{"compound": "amorphous In-Zn oxide (In:Zn = 5:1)", "system": "In atom (bonded to 5 O; 3.41 Å from the defect) at interstitial H (charge -1; as a hydroxyl; nearest metals Zn at 2.5 Å, In at 2.6 Å, In at 2.9 Å, In at 2.9 Å and In at 3.0 Å)", "method": "LAK on r²SCAN geometries", "remark": "such values missed their lab check, which had only other elements; a learned potential made the glass; it may ionize in a larger cell; metals trap two of the electrons, and in HSE06 such forms are almost never as stable as charge +1", "¹¹⁵In quadrupolar coupling constant C_Q [MHz]": 216}
{"compound": "amorphous InGaZnO4 quenched at 3 K/ps", "system": "In atom (bonded to 6 O at 2.10 to 2.55 Å), pristine, quenched model 6", "method": "HSE06 on r²SCAN geometries", "remark": "such values missed their lab check, which had only other elements; a learned potential made the glass; the sign means little, as η is near 1", "¹¹⁵In quadrupolar coupling constant C_Q [MHz]": -264}
{"compound": "am-In2O3", "system": "In atom (bonded to 6 O at 2.06 to 2.47 Å), pristine, quenched model 5", "method": "HSE06 on r²SCAN geometries", "remark": "such values missed their lab check, which had only other elements; a learned potential made the glass", "¹¹⁵In quadrupolar coupling constant C_Q [MHz]": 283}
{"compound": "amorphous In-Ga oxide (In:Ga = 1:2)", "system": "In atom (bonded to 5 O; 3.73 Å from the defect) at interstitial H (charge -1; as a hydroxyl; nearest metals Ga at 2.5 Å, Ga at 2.6 Å, In at 2.6 Å, Ga at 2.8 Å and In at 2.8 Å)", "method": "r2SCAN", "remark": "such values missed their lab check, which had only other elements; a learned potential made the glass; metals trap two of the electrons, and in HSE06 such forms are almost never as stable as charge +1; includes a lasting rearrangement of the glass", "¹¹⁵In quadrupolar coupling constant C_Q [MHz]": 268, "quadrupolar asymmetry parameter ηQ": 0.58}
{"compound": "a-In-Ga-O (cation ratio In:Ga = 2:1)", "system": "In atom (bonded to 5 O; 3.42 Å from the defect) at interstitial H (charge +1; as a hydroxyl; nearest metals Ga at 2.3 Å, In at 2.4 Å, Ga at 2.6 Å, In at 3.0 Å and In at 3.4 Å)", "method": "LAK on r²SCAN geometries", "remark": "such values missed their lab check, which had only other elements; a learned potential made the glass", "¹¹⁵In quadrupolar coupling constant C_Q [MHz]": -129}
{"compound": "amorphous 3:2:1 indium-gallium-zinc oxide", "system": "In atom (bonded to 5 O and 1 H; to 5 O without the defect; 2.02 Å from the defect) at an O vacancy with one H 2.4 Å away (charge -1; as H on metal; the missing O was bonded to 1 In, 1 Ga and 2 Zn; the metals nearest to the vacant site are In at 1.7 Å, In at 1.9 Å, Ga at 2.5 Å, In at 2.5 Å and In at 3.4 Å)", "method": "HSE06 on r²SCAN geometries", "remark": "such values missed their lab check, which had only other elements; a learned potential made the glass; it may ionize in a larger cell; metals trap two of the electrons, and in HSE06 such forms are almost never as stable as charge +1; the sign means little, as η is near 1", "¹¹⁵In quadrupolar coupling constant C_Q [MHz]": 227}
{"compound": "amorphous 10:1:1 indium-gallium-zinc oxide", "system": "In atom (bonded to 6 O; to 5 O without the defect; 2.72 Å from the defect) at interstitial H (charge -1; as a hydroxyl; nearest metals Ga at 2.4 Å, In at 2.6 Å, In at 2.7 Å, In at 2.7 Å and In at 3.2 Å)", "method": "LAK on r²SCAN geometries", "remark": "such values missed their lab check, which had only other elements; a learned potential made the glass; metals trap two of the electrons, and in HSE06 such forms are almost never as stable as charge +1; includes a lasting rearrangement of the glass", "¹¹⁵In quadrupolar coupling constant C_Q [MHz]": 182}
{"compound": "amorphous In-Zn oxide (In:Zn = 1:1)", "system": "In atom (bonded to 4 O and 1 H; to 5 O without the defect; 1.92 Å from the defect) at an O vacancy with one H 3.6 Å away (charge -1; as H on metal; the missing O was bonded to 1 In and 3 Zn; the metals nearest to the vacant site are In at 2.0 Å, Zn at 2.1 Å, In at 2.4 Å, In at 2.6 Å and Zn at 3.1 Å)", "method": "HSE06 on r²SCAN geometries", "remark": "such values missed their lab check, which had only other elements; a learned potential made the glass; it may ionize in a larger cell; metals trap two of the electrons, and in HSE06 such forms are almost never as stable as charge +1", "¹¹⁵In quadrupolar coupling constant C_Q [MHz]": 153}
{"compound": "a-In-Zn-O (cation ratio In:Zn = 2:1)", "system": "In atom (bonded to 6 O at 2.08 to 2.34 Å), pristine, quenched model 5", "method": "r2SCAN", "remark": "such values missed their lab check, which had only other elements; a learned potential made the glass", "¹¹⁵In quadrupolar coupling constant C_Q [MHz]": 256, "quadrupolar asymmetry parameter ηQ": 0.68}
{"compound": "a-In-Ga-O (cation ratio In:Ga = 3:1)", "system": "In atom (bonded to 5 O at 2.08 to 2.17 Å), pristine, quenched model 6", "method": "r2SCAN", "remark": "such values missed their lab check, which had only other elements; a learned potential made the glass", "¹¹⁵In quadrupolar coupling constant C_Q [MHz]": 251, "quadrupolar asymmetry parameter ηQ": 0.38}
{"compound": "amorphous 3:1:2 indium-gallium-zinc oxide", "system": "In atom (bonded to 5 O; to 7 O without the defect; 2.63 Å from the defect) at an O vacancy (charge +2; the missing O was bonded to 2 In, 1 Ga and 1 Zn; nearest metals In at 2.0 Å, Ga at 2.1 Å, In at 2.6 Å, Zn at 2.8 Å and Zn at 3.2 Å)", "method": "HSE06 on r²SCAN geometries", "remark": "such values missed their lab check, which had only other elements; a learned potential made the glass; includes a lasting rearrangement of the glass", "¹¹⁵In quadrupolar coupling constant C_Q [MHz]": 300}
{"compound": "amorphous 1:1:2 indium-gallium-zinc oxide", "system": "In atom (bonded to 6 O; to 5 O without the defect; 3.94 Å from the defect) at an O vacancy (charge +2; the missing O was bonded to 4 Zn; nearest metals Zn at 1.9 Å, Zn at 2.2 Å, Zn at 2.4 Å, Zn at 2.7 Å and Zn at 2.9 Å)", "method": "r2SCAN", "remark": "such values missed their lab check, which had only other elements; a learned potential made the glass", "¹¹⁵In quadrupolar coupling constant C_Q [MHz]": 247, "quadrupolar asymmetry parameter ηQ": 0.88}
{"compound": "amorphous 2:3:1 indium-gallium-zinc oxide", "system": "In atom (bonded to 4 O; to 5 O without the defect; 2.56 Å from the defect) at interstitial H (charge -1; as H on metal; nearest metals Zn at 1.6 Å, Zn at 1.8 Å, In at 2.6 Å, Ga at 3.1 Å and Ga at 3.4 Å)", "method": "r2SCAN", "remark": "such values missed their lab check, which had only other elements; a learned potential made the glass; usually not the lowest form at this charge; includes a lasting rearrangement of the glass", "¹¹⁵In quadrupolar coupling constant C_Q [MHz]": 361, "quadrupolar asymmetry parameter ηQ": 0.48}
{"compound": "amorphous 1:1:4 indium-gallium-zinc oxide", "system": "In atom (bonded to 5 O; to 6 O without the defect; 2.78 Å from the defect) at an O vacancy holding two H (charge 0; as two H on metals; the missing O was bonded to 2 In and 2 Zn; nearest metals In at 2.0 Å, Zn at 2.1 Å, Zn at 2.2 Å, In at 2.9 Å and Ga at 3.1 Å)", "method": "HSE06 on r²SCAN geometries", "remark": "such values missed their lab check, which had only other elements; a learned potential made the glass", "¹¹⁵In quadrupolar coupling constant C_Q [MHz]": 294}
{"compound": "amorphous 2:1:3 indium-gallium-zinc oxide", "system": "In atom (bonded to 6 O; 3.98 Å from the defect) at an O vacancy holding one H (charge -1; as H on metal; the missing O was bonded to 2 In and 1 Ga; nearest metals In at 1.9 Å, Ga at 1.9 Å, In at 2.4 Å, Zn at 2.6 Å and Zn at 3.3 Å)", "method": "LAK on r²SCAN geometries", "remark": "such values missed their lab check, which had only other elements; a learned potential made the glass; it may ionize in a larger cell; metals trap two of the electrons, and in HSE06 such forms are almost never as stable as charge +1; the sign means little, as η is near 1", "¹¹⁵In quadrupolar coupling constant C_Q [MHz]": -326}
{"compound": "a-In-Ga-O (cation ratio In:Ga = 1:5)", "system": "In atom (bonded to 6 O; 3.82 Å from the defect) at an O vacancy holding one H (charge -1; as H on metal; the missing O was bonded to 1 In and 2 Ga; nearest metals Ga at 1.7 Å, In at 1.9 Å, Ga at 2.1 Å, Ga at 3.1 Å and Ga at 3.6 Å)", "method": "LAK on r²SCAN geometries", "remark": "such values missed their lab check, which had only other elements; a learned potential made the glass; metals trap two of the electrons, and in HSE06 such forms are almost never as stable as charge +1; the sign means little, as η is near 1", "¹¹⁵In quadrupolar coupling constant C_Q [MHz]": -187}